First-principles data

| Crystal | Symmetry | System | Method | Remark | Result |
|---|---|---|---|---|---|
| tetragonal germanium dioxide | - | iridium atom occupying a germanium lattice site, 1 in 8 | r²SCAN+D3(BJ) | - | net spin moment of the cell 1 μB; largest spin moment on one atom 0.532 μB |
| orthorhombic Ti$_2$CaO$_4$ | #63 | iron atom occupying a calcium lattice site, 1 in 6 | HSE06 | - | net spin moment of the cell 4 μB; largest spin moment on one atom 3.538 μB |
| monoclinic PtSn$_4$S$_8$Se$_2$ | #8 | phosphorus atom occupying a selenium lattice site (site 2 of 2), 1 in 4 | PBEsol+SOC | - | net spin moment of the cell 0.995 μB; largest spin moment on one atom 0.214 μB; largest orbital moment on one atom, in size 0.005 μB |
| tetragonal niobium oxytribromide | #113 | neutral vacant niobium site, 40-atom cell | r²SCAN+rVV10 | - | net spin moment of the cell 1 μB; largest spin moment on one atom 0.415 μB |
| cubic HInO$_2$ | #198 | cadmium atom occupying an indium lattice site, 1 in 8 | PBEsol | - | net spin moment of the cell 1 μB; largest spin moment on one atom 0.101 μB |
| CuSiO3 | Pmma | Nb substituting for Si, 25% Nb | CAM-B3LYP | not the ground state | net spin moment of the cell 3 μB; largest spin moment on one atom 0.581 μB |
| monoclinic CrLaOSe$_2$ | #12 | tin atom occupying a chromium lattice site (12-fold site), 1 in 6 | HSE06 | - | net spin moment of the cell 14.99 μB; largest spin moment on one atom 3.189 μB |
| tetragonal NiBa$_3$N$_2$O | #123 | neutral barium interstitial, 28-atom cell | r²SCAN | - | net spin moment of the cell 6 μB; largest spin moment on one atom 1.029 μB |
| monoclinic MnSc$_2$S$_4$ | #12 | gold atom occupying a manganese lattice site, 1 in 4 | r²SCAN | - | net spin moment of the cell 4.025 μB; largest spin moment on one atom 4.402 μB |
| orthorhombic Zn$_2$MgS$_3$ | #36 | neutral vacant zinc site, 48-atom cell | r²SCAN | - | net spin moment of the cell 2 μB; largest spin moment on one atom 0.281 μB |
| monoclinic K$_2$H$_2$FeOF$_5$ | #15 | cesium atom occupying a potassium lattice site, 1 in 8 | r²SCAN | - | net spin moment of the cell 20 μB; largest spin moment on one atom 4.147 μB |
| cubic CoFeTaTi | #216 | neutral tantalum-on-iron antisite defect, 32-atom cell | r²SCAN | doubtful | net spin moment of the cell 12.73 μB |
| rhombohedral CuK$_3$C$_4$N$_4$ | #161 | neutral vacant nitrogen site (site 1 of 2), 24-atom cell | PBEsol | - | net spin moment of the cell 3 μB; largest spin moment on one atom 1.511 μB |
| hexagonal ZnHgTe$_2$ | #186 | gallium atom occupying a zinc lattice site, 1 in 8 | PBEsol | doubtful | net spin moment of the cell 0.476 μB; largest spin moment on one atom 0.070 μB |
| trigonal magnesium orthosilicate | #164 | indium atom occupying a silicon lattice site, 12.5% In | r²SCAN | - | net spin moment of the cell 1 μB; largest spin moment on one atom 0.277 μB |
| CsSc3Cu2Te6 | C2/m | neutral Sc-on-Te antisite (next to 3 Cu and 2 Sc), 36-atom cell | r²SCAN | doubtful: the moment doesn't fit the electron count, so bands are partly filled on this k-mesh | net spin moment of the cell 2.475 μB; largest spin moment on one atom 0.814 μB |